When the reaction HfCp(NMe2)3 → Hf(C5H5)(NMe2)2* + NMe2* (HfCp(NMe2)3 = (cyclopentadienyl)tris(dimethylamido)hafnium) at a full inhibitor layer of pyridine (bound by pyridine → C5H4N* + ½ H2; 4.7 per nm²) on bare (110) face of tungsten (1.48 nm² slab cell, gas phase at 10 Pa) is calculated with transition-state theory on r2SCAN+rVV10 (remark: not checked against measurements; from a constrained structure, not a true saddle; the final products' energy is unknown; with estimated vibrations), the log10 of the net rate per site in s⁻¹ at 150 °C, ignoring competing reactions is -63.0, the log10 of the net rate per site in s⁻¹ at 250 °C, ignoring competing reactions is -52.3 and the log10 of the net rate per site in s⁻¹ at 350 °C, ignoring competing reactions is -45.0.

We ran r2SCAN+rVV10 on perovskite LaInO3 (stress-free, space group Pnma, pseudocubic axes a ≤ b ≤ c) and found that its a is 4.110 Å, its unit cell parameter b is 4.121 Å, its c-axis lattice constant is 4.121 Å and its volume per f.u. is 69.76 Å^3.

We ran ωB97M-V//ωB97X-D3(BJ) on the gas-phase dissociation Zr(MeCp)(OMe)⁺ → Zr(OMe) + MeCp⁺ (remark: not checked against measurements; a ground state's spin is unsure) and found that its dissociation energy (T = 0 K) is 6.87 eV.

When SiO adspecies on the Si termination of CoSi2(111) is calculated with r2SCAN+rVV10//rev-vdW-DF2 (remark: the same calculation in rev-vdW-DF2 missed its lab check on binding energies), the harmonic ΔG_ads at 200 °C, 10 Pa is -1.60 eV, the harmonic ΔG_ads at 300 °C, 10 Pa is -1.35 eV and the harmonic ΔG_ads at 400 °C, 10 Pa is -1.10 eV.

We ran optB88-vdW//rev-vdW-DF2 on the reaction H2O* → OH* + H* on Si-terminated tetragonal MoSi2(112) (remark: the same calculation in rev-vdW-DF2 missed its lab check) and found that its forward activation barrier from the adsorbed reactant is 0.40 eV and its Ea,app (from the gas-phase reactant) is -0.02 eV.

When P63mc ZnO containing 2.6×10²¹ cm⁻³ of I_O substitutional defects (6.25% of O sites) (periodically doped with neutral impurities, r2SCAN cell parameters from before doping, excluding SOC) is calculated with LAK on r2SCAN geometries (remark: not checked against measurements), the EF − EC (undoped host with the same number of electrons in jellium) is 1.746 eV.

We ran DFT (r2SCAN) on an O atom (bonded to 3 In; 3.67 Å from the defect) at interstitial H (charge +1; as a hydroxyl; nearest metals In at 2.3 Å, Ga at 2.4 Å, In at 2.5 Å, Ga at 2.6 Å and Ga at 2.9 Å) in a-InGaZnO4 (remark: such values missed their lab check; a learned potential made the glass) and found that its ¹⁷O C_Q is 4.89 MHz and its η (EFG) is 0.66.

When the gas-phase dissociation Mg(vinyl)Cl → MgCl + C2H3 is calculated with B2GP-PLYP-D3(BJ)//ωB97X-D3(BJ) (remark: not checked against measurements), the bond cleavage energy at 0 K is 3.00 eV.

We ran harmonic transition-state theory on rev-vdW-DF2 on the CHNC(CH3)NC* + O* → CNC(CH3)NC* + OH* step on the (111) surface of Ni (remark: this method missed its lab check on barriers) and found that its log10 of the forward rate constant in site⁻¹ s⁻¹ at 200 °C and unit coverages is 4.2, its log10 of the forward rate constant in site⁻¹ s⁻¹ at 300 °C and unit coverages is 5.9, its log10 of the forward rate constant in site⁻¹ s⁻¹ at 400 °C and unit coverages is 7.2 and its log10(k_rev/s⁻¹) at 300 °C, per site at unit coverages is 0.6.

When an isolated pair of neutral Fe atoms (lowest electronic state found, head-on collision, by centre-of-mass energy) is calculated with scalar-relativistic LDA (remark: not checked against measurements), the minimum internuclear distance at a collision energy of 1000 eV is 0.513 Å and the minimum internuclear distance at a collision energy of 3000 eV is 0.3592 Å.

We ran r2SCAN+rVV10 on a free-standing (110) film of 4 cation layers cut from non-polar orthorhombic (Pbcn) Hf0.5Zr0.5O2 (indexed on a 5.0 × 5.7 × 5.2 Å cell, Hf and Zr in alternate planes, bare) (remark: not checked against measurements) and found that its interlayer spacing between cation layers 1 and 2 (numbered from the surface, averaged over both faces) is 3.718 Å and its interlayer spacing between cation layers 2 and 3 (numbered from the surface, averaged over both faces) is 3.713 Å.

When monolayer MoS2 on a polar monolayer of α-In2Se3-type Ga2S3 (2×2 on √3×√3 cells, rotated by 30°, the polar layer strained to fit, the polar layer's dipole towards MoS2, which lies on its fourfold side) is calculated with HSE06-D3(BJ) on r2SCAN+rVV10 geometries (remark: not checked against measurements), the V(top vacuum) − V(bottom vacuum) is 1.552 V.